[DFT-r2SCAN] α2-Ti3Al: energy of the cheapest swap of two unlike atoms = 0.96 eV
[the study of adsorption in HSE06 (starting from r2SCAN's structures)] Cu2ZnSiSeS3 (space group Cm), (010) slab (remark: at this coverage): adsorption energy of H by HSE06 = 0.79 eV